amorphous Al2O3 surface with an OH density of 7.2 nm⁻², reaction O-H* + MoO2Cl2 → O-MoO2Cl* + HCl at a full inhibitor layer of (dimethylamino)trimethylsilane (bound by SiMe3(NMe2) + H* → SiC3H9* + C2H7N; 2.7 per nm²), surface cell area 1.11 nm²
functional: ωB97M-V//r2SCAN+rVV10
remark: not checked against measurements; one patch of a glass that a learned potential made; the slab has a lower form
TS energy relative to separated reactants: 0.23 eV
surface reaction barrier starting from the adsorbed state: 0.93 eV
reaction energy with the products still adsorbed, referenced to the separated reactants: 0.05 eV
overall reaction energy, separated reactants to separated products: 0.00 eV

bare Ru(0001), reaction MoO2Cl2 → MoOCl* + O* + Cl* (in which further bonds part too), 1.01 nm² cell
functional: RPBE//r2SCAN+rVV10
remark: r2SCAN+rVV10 missed its lab check on barriers; a higher saddle may lie on the way; the saddle may be that of another motion
TS energy relative to separated reactants: -0.73 eV

TiN(100) (clean surface), reaction Ru(dmbd)(CO)3 → Ru(CO)3* + dmbd* (Ru(dmbd)(CO)3 = tricarbonyl(2,3-dimethylbutadiene)ruthenium) at a full inhibitor layer of butanal (bound by butanal → C4H7O* + ½ H2; 5.6 per nm²), less one molecule per cell,, surface cell area 1.78 nm²
functional: optB88-vdW//r2SCAN+rVV10
remark: not checked against measurements; from a constrained structure, not a true saddle; the inhibitors move aside, over an unknown barrier
TS energy relative to separated reactants: 3.32 eV
change in transition-state energy due to the inhibitor (inhibited − uninhibited, most favorable site on each): 4.24 eV

methylated a-SiO2 representing SiOCH, with surface densities of 2.8 nm⁻² for Si-CH3 and 1.4 nm⁻² for OH, reaction [C4H10O3Si]H* + Ru(EtCp)2 → [C4H10O3Si]Ru(EtCp)* + EtCpH (Ru(EtCp)2 = bis(ethylcyclopentadienyl)ruthenium) at a full inhibitor layer of butyltrihydroxysilane (bound by Si(nBu)(OH)3 → SiC4H11O3* + H*; 2.8 per nm²), surface cell area 1.45 nm²
functional: rev-vdW-DF2//r2SCAN+rVV10
remark: not checked against measurements; one patch of a glass that a learned potential made; the slab may have a lower form
TS energy relative to separated reactants: 1.67 eV
surface reaction barrier starting from the adsorbed state: 2.43 eV
reaction energy with the products still adsorbed, referenced to the separated reactants: 0.66 eV
overall reaction energy, separated reactants to separated products: 2.19 eV

amorphous Si3N4 with 4.3 NH2 and 4.3 NH per nm², reaction N-[C3H7Cl2Si]* + HfCp(NMe2)3 → N-Hf(C5H5)(NMe2)2* + [C3H7Cl2Si]NMe2 (HfCp(NMe2)3 = (cyclopentadienyl)tris(dimethylamido)hafnium) at a full inhibitor layer of trichloro(propyl)silane (bound by Si(nPr)Cl3 + H* → SiC3H7Cl2* + HCl; 2.6 per nm²), less one molecule per cell,, 1.16 nm² cell
functional: HSE06-D3(BJ)//r2SCAN+rVV10
remark: not checked against measurements; from a constrained structure, not a true saddle; its edge-sharing tetrahedra may be unusually reactive; one patch of a glass that a learned potential made; the slab has a lower form
TS energy relative to separated reactants: 3.07 eV
surface reaction barrier starting from the adsorbed state: 3.86 eV

clean copper (111) surface, reaction [C5H7O2]* + Zr(NMe2)4 → NMe2* + [C5H7O2]Zr(NMe2)3* (Zr(NMe2)4 = tetrakis(dimethylamido)zirconium) at a full inhibitor layer of acetylacetone (enol) (bound by Hacac → C5H7O2* + ½ H2; 2.7 per nm²), less one molecule per cell,, surface cell area 1.48 nm²
functional: rev-vdW-DF2//r2SCAN+rVV10
remark: not checked against measurements; from a constrained structure, not a true saddle
TS energy relative to separated reactants: -1.20 eV

methylated silica glass (SiCOH) with three Si atoms for every two methyl groups (simulation cell Si27C18O45H54), reaction Si-CH3 + HCl → Si-Cl + CH4 of one molecule with one Si-CH3 bond, single typical site: bond length 1.85 Å, Si under attack with 3 O and 1 C neighbors, departing C with 3 H and 1 Si neighbors and angles to the bond of 108°, 112° and 113°
functional: rev-vdW-DF2 on r2SCAN+rVV10 geometries
remark: barely checked against measurements; the glass is a bond-switching model; probably about 0.2 eV too low, to judge by coupled cluster on molecules
ETS (vs. free gas + empty glass): 1.67 eV
energy barrier relative to the most stable pre-reaction complex at the bond: 2.03 eV

amorphous HfO2 surface with an OH density of 6.7 nm⁻², reaction HfCl4 → HfCl3* + Cl* at a full inhibitor layer of butanethiol (bound by BuSH + OH* → C4H9S* + H2O; 3.3 per nm²), surface cell area 1.19 nm²
functional: HSE06-D3(BJ)//r2SCAN+rVV10
remark: not checked against measurements; an unconfirmed saddle; one patch of a glass that a learned potential made
TS energy relative to separated reactants: -1.04 eV
surface reaction barrier starting from the adsorbed state: 0.64 eV
change in transition-state energy due to the inhibitor (inhibited − uninhibited, most favorable site on each): 1.33 eV

clean molybdenum (110) surface, reaction ZnEt2 → ZnEt* + Et* (ZnEt2 = diethylzinc) at a full inhibitor layer of (dimethylamino)trimethylsilane (bound by SiMe3(NMe2) → SiC5H14N* + ½ H2; 2.0 per nm²), less one molecule per cell,, surface cell area 1.54 nm²
functional: optB88-vdW//r2SCAN+rVV10
remark: not checked against measurements; from a constrained structure, not a true saddle
TS energy relative to separated reactants: -1.91 eV
change in transition-state energy due to the inhibitor (inhibited − uninhibited, most favorable site on each): -0.24 eV

bare W(110), reaction MoOCl4 → MoOCl3* + Cl* at a full inhibitor layer of (dimethylamino)trimethylsilane (bound by SiMe3(NMe2) → SiC5H14N* + ½ H2; 2.0 per nm²), 1.48 nm² cell
functional: r2SCAN+rVV10
remark: not checked against measurements; the inhibitors move aside, over an unknown barrier
TS energy relative to separated reactants: -4.18 eV
surface reaction barrier starting from the adsorbed state: 0.56 eV

hydroxylated m-ZrO2(-111) with 4.5 bridging OH/nm², reaction O-H* + Ru(EtCp)2 → O-Ru(EtCp)* + EtCpH (Ru(EtCp)2 = bis(ethylcyclopentadienyl)ruthenium) at a full inhibitor layer of butanal (bound by butanal + H* → C4H9O*; 3.0 per nm²), surface cell area 1.33 nm²
functional: HSE06-D3(BJ)//r2SCAN+rVV10
remark: not checked against measurements; from a constrained structure, not a true saddle
TS energy relative to separated reactants: 3.38 eV
surface reaction barrier starting from the adsorbed state: 4.14 eV
change in transition-state energy due to the inhibitor (inhibited − uninhibited, most favorable site on each): 2.60 eV

Si28B6P4O75 glass (a borophosphosilicate with Si, B and P in the atomic proportions 14:3:2), reaction B-O + H2O → B-OH + H-O of one molecule with one B-O bond, for cleavage of one typical 1.35 Å bond between the B under attack (bound to 3 O) and the departing O (bound to 1 B and 1 Si, bond angle 142°)
functional: r2SCAN+rVV10
remark: barely checked against measurements; the glass is a bond-switching model; probably about 0.2 eV too low, to judge by coupled cluster on molecules
ETS (vs. free gas + empty glass): 0.70 eV
energy barrier relative to the most stable pre-reaction complex at the bond: 1.28 eV

InGaZnO4 in non-crystalline form, reaction Ga-O + H2 → Ga-H + H-O of one molecule with one Ga-O bond, local environment of one typical 2.01 Å bond: 5 O around the attacked Ga, 2 Ga and 2 Zn around the departing O, with angles of 89°, 106° and 126° to the bond at the latter
functional: r2SCAN on r2SCAN+rVV10 geometries
remark: barely checked against measurements; a learned potential made the glass; other bonds change too; probably about 0.2 eV too low, to judge by coupled cluster on molecules; the search is unsure in glasses with a metal; reducing the cations instead may be far more favourable
ETS (vs. free gas + empty glass): 2.16 eV
energy barrier relative to the most stable pre-reaction complex at the bond: 0.23 eV